Computed values

crystal & case & theory & remark & molecular adsorption energy (negative if bound) [eV] \\
\hline
m-HfO$_2$($\bar{1}$11) with surface hydroxyls present as bridging OH (2.3 nm⁻²) and terminal OH (2.3 nm⁻²) & bis(cyclopentadienyl)ruthenium adsorbed, slab cell with a surface area of 1.31 nm² & HSE06-D3(BJ)//r²SCAN+rVV10 & not checked against measurements; the reference surface relaxed to a lower form & -0.97 \\
α-cristobalite SiO$_2$(101) with a surface Si-H density of 4.9 nm⁻² & (1-ethyl-1,4-cyclohexadiene)(ethylbenzene)ruthenium adsorbed, slab cell with a surface area of 1.63 nm² & HSE06-D3(BJ)//r²SCAN+rVV10 & not checked against measurements & -0.83 \\
TiN(111) with the next layer's N sites all occupied by O, H on one in three O, and the product of MoF$_6$ reacting at O-H* to give O-MoF$_5$* and HF & H2 adsorbed, slab cell with a surface area of 0.93 nm² & RPBE//r²SCAN+rVV10 & not checked against measurements & -0.01 \\